Crystal	Symmetry	Case	Functional	Result
LaNiRuAl₂	P4/nmm, no. 129	-	PBEsol+DMFT	largest lasting moment of a d shell in the paramagnet 0.081 μB; largest instantaneous moment of a d shell 1.421 μB; mass enhancement of the quasiparticles 1.101
MoCo2Ni	I-4m2	Fe substituting for Mo, 1 in 9	PBEsol+DMFT	largest lasting moment of a d shell in the paramagnet 2.139 μB; largest instantaneous moment of a d shell 2.524 μB